First-principles data

## an adlayer of AlCl on Al-terminated NiAl(100), 1.0 nm² cell
rev-vdW-DF2 results
WF at 8.0 per nm²: 5.31 eV
adsorbate Bader charge, averaged over the adlayer, at 8.0 adsorbates/nm²: -0.11 e
WF at 9.0 per nm²: 5.02 eV
adsorbate Bader charge, averaged over the adlayer, at 9.0 adsorbates/nm²: -0.15 e
WF at 10.0 per nm²: 4.63 eV
adsorbate Bader charge, averaged over the adlayer, at 10.0 adsorbates/nm²: -0.12 e

## hexagonal gallium nitride, gallium-site zinc next to gallium-site zinc, charge 0, spin 1, about Cs symmetry, nucleus: N with 2 Ga at 1.93 Å and 2 Zn at 2.06 Å, with the most spin
r2SCAN on HSE06 geometries results
remark: probably depends on the cell's size; in a test radical the isotropic part was over 25% off the all-electron value
isotropic part of the nitrogen-14 hyperfine tensor: 15.1 MHz
axial part b of the ¹⁴N hyperfine interaction (A∥ = a_iso + 2b): 8.07 MHz

## HI* → H* + I* on Si-terminated NiSi2(111) with 6.9 I/nm² preadsorbed, 1.15 nm² cell
harmonic transition-state theory on rev-vdW-DF2 results
remark: this method missed its lab check on clean surfaces' barriers
lg(k_rev/s⁻¹) at 300 °C, site-normalised, unit coverages: 2.1

## amorphous In-Zn oxide (In:Zn = 1:5), O atom (neighbours Zn at 1.99 Å (which has 4 O), Zn at 2.02 Å (4 O), Zn at 2.05 Å (4 O), Zn at 2.20 Å (4 O)), defect-free, quenched sample 5, 1 eV broadening, energy scale calibrated to ZnO's measured peak
r2SCAN with half a core hole results
remark: such values missed their lab check; a learned potential made the glass
leading-edge position of the O K-edge XAS at σ_abs = 0.25 Mb: 531.53 eV
centroid energy of the O K-edge absorption spectrum between 528 and 548 eV: 538.33 eV
O K-edge NEXAFS peak position (1st of 3): 535.0 eV
O K-edge absorption peak energy (2nd of 3 peaks): 537.7 eV
photon energy at the 3rd of 3 O K-edge absorption maxima: 543.7 eV

## cubic yttrium oxide, oxygen-site chlorine, charge 0, spin 1/2, about C1 symmetry, nucleus: Y with 5 O at 2.18 to 2.44 Å and 1 Cl at 2.64 Å, with the most spin
r2SCAN on HSE06 geometries results
remark: hardly checked against measurements for such a metal; the orbital term is left out, and may be large; the isotropic part lacks core polarization
⁸⁹Y isotropic hyperfine coupling constant: -83.0 MHz
Y-89 axial HFCC b (A∥ = a_iso + 2b): -4.90 MHz

## originally bare rutile-type GeO2(110) slab with 5.6 O nm⁻² removed and 2 Br added in place of each, reaction O(surface) + 2 HBr(g) → 2 Br(surface) + H2O(g), 1.07 nm² cell
HSE06//r2SCAN+rVV10 results
remark: not checked against measurements; a rebuilt layer, which a real surface needn't reach; sensitive to the slab's thickness
mean differential reaction energy over the range from zero to this coverage: -0.93 eV
ΔE_r averaged over the coverage interval starting at 3.7 nm⁻² and ending at this coverage: -2.00 eV

## a 6-atom Sb cluster on bare InP(110), lowest form found, unreacted with the surface
rev-vdW-DF2 results
remark: the same calculation in r2SCAN+rVV10 missed its lab check
binding energy per atom relative to isolated adatoms (positive = bound): 0.81 eV
single-atom removal energy, referenced to an isolated adatom on the surface: 1.31 eV
E_b/n relative to isolated gas-phase atoms (positive = bound): 2.99 eV
fragmentation energy into adsorbed clusters of 4 and 2 atoms: 1.12 eV
fragmentation energy into adsorbed clusters of 3 and 3 atoms: 1.88 eV

## (EtCp)2Ru on the bare (110) face of Mo, coverage 0.89 per nm², intact
r2SCAN+rVV10 results
remark: partly dissociated, with a bond stretched by over 18%
largest Δd(Ru-C) on adsorption: 2.415 angstrom
largest change in C-C bond length on adsorption: 0.122 angstrom
largest Δd(C-H) on adsorption: 0.033 angstrom